Calculated properties

Compound, System, Method, Remark, Reaction threshold energy from thermochemistry at 0 K [eV]
electron-induced heterolytic cleavage AlCl(AsH3) → Al(AsH3)⁺ + Cl⁻ in the gas phase, -, CCSD(T)//ωB97X-D3(BJ), not checked against measurements, 6.94
the gas-phase dissociative ionization e⁻ + CuCp(PMe3) → CuCp + PMe3⁺ + 2 e⁻, -, ωB97M-V//ωB97X-D3(BJ), not checked against measurements, 9.92
gas-phase dissociative electron attachment e⁻ + AlCl2(NHMe) → AlCl(NHMe) + Cl⁻, -, ωB97M-V//ωB97X-D3(BJ), not checked against measurements, 1.60
gas-phase dissociative ionization e⁻ + GaMe2(dmae) → GaMe2 + dmae⁺ (rearranged) + 2 e⁻, dmae: 2-dimethylaminoethoxo, r²SCAN-D4//ωB97X-D3(BJ), not checked against measurements, 9.56
gas-phase dissociative electron attachment e⁻ + AlCl2(NEtMe) → AlCl2 + NEtMe⁻, -, B2GP-PLYP-D3(BJ)//ωB97X-D3(BJ), not checked against measurements, 3.41
the gas-phase dissociative electron attachment e⁻ + ZnCl2(OH2) → ZnCl2⁻ + H2O, -, ωB97M-V//ωB97X-D3(BJ), not checked against measurements, -0.55
Br-loss channel forming GeClBr⁻ in DEA to gaseous GeClBr2, -, ωB97M-V//ωB97X-D3(BJ), not checked against measurements, -0.20
electron-induced heterolytic cleavage SiCl(OH) → Si(OH)⁺ + Cl⁻ in the gas phase, -, PBE0-D3(BJ)//ωB97X-D3(BJ), not checked against measurements, 7.84
gas-phase dissociative electron attachment e⁻ + MoCp(CO)2 → MoCp(CO)⁻ + CO, -, PBE0-D3(BJ)//ωB97X-D3(BJ), not checked against measurements; a ground state's spin is unsure, 1.44
dissociative ionization of gas-phase CuCl2 by electron impact to give CuCl⁺ + Cl + 2e⁻, -, r²SCAN-D4//ωB97X-D3(BJ), not checked against measurements; the double hybrid and the other functionals disagree, 13.03
electron ionization of gaseous WF4(NH2) with neutral loss of WF4 to leave NH2⁺ and 2 free electrons, -, r²SCAN-D4//ωB97X-D3(BJ), not checked against measurements, 14.76
reaction SiBrI2(g) + e⁻ → SiI2(g) + Br⁻(g), -, r²SCAN-D4//ωB97X-D3(BJ), not checked against measurements, -0.77
electron-induced heterolytic cleavage MoO2Cl → MoOCl⁺ + O⁻ in the gas phase, -, ωB97M-V//ωB97X-D3(BJ), "not checked against measurements; unsure, as CCSD(T) disagrees", 12.84
gas-phase ion-pair formation e⁻ + HCOOMe → O2CH⁻ + CH3⁺ + e⁻, parent molecule: methyl formate, B2GP-PLYP-D3(BJ)//ωB97X-D3(BJ), not checked against measurements, 10.04
gas-phase ion-pair process e⁻ + Zr(GeH3)Cl3 → ZrCl3⁺ + GeH3⁻ + e⁻, -, B2GP-PLYP-D3(BJ)//ωB97X-D3(BJ), not checked against measurements, 8.78
dissociative ionization of gas-phase SiFCl2Br by electron impact to give SiFClBr⁺ + Cl + 2e⁻, -, B2GP-PLYP-D3(BJ)//ωB97X-D3(BJ), not checked against measurements, 12.66
reaction H2Se(g) + e⁻ → SeH(g) + H⁻(g), -, ωB97M-V//ωB97X-D3(BJ), not checked against measurements, 2.49
the gas-phase dissociative electron attachment e⁻ + SF2Br → SF2 + Br⁻, -, CCSD(T)//ωB97X-D3(BJ), not checked against measurements, -2.85
gas-phase dissociative ionization e⁻ + MoO2(acac) → MoO2⁺ + acac + 2 e⁻, acac: acetylacetonato, r²SCAN-D4//ωB97X-D3(BJ), not checked against measurements, 13.81
dissociative ionization channel Ru(allyl)(g) + e⁻ → Ru(g) + allyl⁺(g) + 2 e⁻, -, ωB97M-V//ωB97X-D3(BJ), not checked against measurements; an atom's spin-orbit lowering may be too small, 10.79
gas-phase dissociative electron attachment e⁻ + Mo(EtCp)(CO)2(NO) → Mo(CO)2(NO)⁻ + EtCp, -, B2GP-PLYP-D3(BJ)//ωB97X-D3(BJ), not checked against measurements, 3.56
PtO(OH)⁻ formation through loss of neutral OH in DEA to gaseous PtO(OH)2, -, ωB97M-V//ωB97X-D3(BJ), not checked against measurements, -0.69
gas-phase ion-pair formation e⁻ + SiMe(OH) → Si(OH)⁺ + CH3⁻ + e⁻, -, r²SCAN-D4//ωB97X-D3(BJ), not checked against measurements, 9.87
the gas-phase ion-pair formation e⁻ + MoCl3I → MoCl2I⁺ + Cl⁻ + e⁻, -, r²SCAN-D4//ωB97X-D3(BJ), not checked against measurements, 8.61